According to LDA on r²SCAN+rVV10 geometries, an MFM capacitor at V = 0 (film: Pca21 Hf0.5Zr0.5O2 (001), both electrodes: TiN (111) with Ti termination) (8 cation planes thick, ordered alloy, rock-salt TiN strained to the film, abrupt single-domain model, polarization relative to cubic fluorite, Pt in place of the metal of the electrode's first plane at the top interface, polarized toward the top interface) (remark: the same calculation in HSE06 missed its lab check; an electrode reconstructed) has an electron barrier (interface that the polarization points away from) of 0.90 eV, an electron barrier (interface that the polarization points toward) of 2.45 eV, a hole barrier (interface that the polarization points away from) of 3.13 eV and a hole barrier (interface that the polarization points toward) of 1.58 eV.